rhombohedral Sb2Te3 (+2.4% shear strain between [1-100] and [11-20]) was studied in WC (remark: doubtful: the gap is so narrow that the bands may be crossed or inverted), where its computed VBM–CBM gap equals 0.05 eV. In the lab, unstrained Sb2Te3 (rhombohedral, R-3m) shows a band gap of 0.3 eV.
YScO4 (space group Cm) (at 6 GPa) was studied in DFT-PBEsol (remark: without LO-TO splitting), where its highest phonon wavenumber at q = 0 (without LO–TO splitting) equals 926 cm-1.
TaVCr4Ga2 (space group I4/mmm) was studied in DFT (r2SCAN) (remark: doubtful), where its net spin moment equals 0.93 Bohr magnetons per atom.
orthorhombic BaAg2SiS4 (space group I222) was studied in hybrid DFT (HSE06) (remark: doubtful), where its effective mass of electrons equals 0.25 m₀.
Within DFT (r2SCAN), SrAlInSnO6 (space group R3) (+1% biaxial strain in the (11-20) plane) is found to have an out-of-plane strain ε⊥ for the (11-20) orientation of -0.481 %.
Within PET-OMat-S (machine-learned potential), monoclinic Ga2Al2P3Sb (space group Cm) is found to have a mean atomic volume of 22.9 A^3/atom.
Within PBEsol+DMFT, SrNi2As2 (space group I4/mmm) (+3% biaxial strain in the (100) plane, other dimensions held) is found to have a largest long-lived d-shell local moment in the paramagnetic state of 0.067 μB, a largest instantaneous d-shell magnetic moment of 0.979 μB and a mass enhancement factor of 1.273.
Within PET-OMAD-S (machine-learned potential), orthorhombic Al2B3N4Sb (space group Imm2) is found to have a mean atomic volume of 10.5 A^3/atom.
Within hybrid DFT (HSE06), lithium niobite (LiNbO2) (+3% uniaxial strain along [11-20]) is found to have a computed VBM–CBM gap of 2.06 eV.
hexagonal Sc2TiZn6 (space group P6/mmm) was studied in MACE-MPA-0 (machine-learned potential), where its bulk modulus B equals 82 GPa.
Within optB86b-vdW, rhombohedral VSn2S3Se3 (space group R3) (+1.2% biaxial strain in the (0001) plane) is found to have a DOS within ~0.2 eV of EF of 0.299 states/eV per atom.
cubic TaZrMn4 (space group F-43m) (on the lattice of HfZrMn4) was studied in r²SCAN-L, where its DOS within ~0.2 eV of EF equals 0.995 states/eV per atom, its spin polarization around the Fermi energy equals 49.42 % and its maximum local spin moment equals 1.609 μB.
MgHg2Be2S5 (space group Imm2) was studied in SCAN+rVV10, where its mean atomic volume equals 19.9 A^3/atom.
Sr2MnSnO6 (space group I4/m) (-2.4% biaxial strain in the (001) plane) was studied in LDA+U, where its maximum local spin moment equals 2.808 μB.
ZrNi2Cu (space group I-4m2) was studied in hybrid DFT (HSE06), where its computed VBM–CBM gap equals 0.00 eV.
trigonal Al3Ru2 (space group P-3m1) was studied in AM05, where its mean atomic volume equals 15.4 A^3/atom.